Computed values

1. substrate-free ultrathin film of anatase-type TiO$_2$ (parent space group I41/amd, (101) orientation, 6 cation layers), 2x1 cell, bare film, Ge-doped at 1 Ti sites, cell area 39 Å², dopants at the surface cation sites: PBEsol on r2SCAN+rVV10 geometries (remark: not checked against measurements) solution energy (taking up rutile GeO2 and giving off rutile TiO2) 0.411 eV per Ge, dopant-induced shift in the vacuum-level step ΔE$_{vac}$ (dopant side minus far side) 0.10 eV
2. free-standing Hf$_{0.5}$Zr$_{0.5}$O$_2$ slab (parent phase: monoclinic P21/c, orientation: (111), cation layers: 6), Hf and Zr in alternate planes, bare, doped with 1 Ge for Hf per 49 Å² cell, dopants in the second cation layer: one-shot HSE06 on r2SCAN+rVV10 orbitals and geometries (remark: not checked against measurements) Ge solution energy with rutile GeO$_2$ as reactant and monoclinic HfO$_2$ as product 0.700 eV per Ge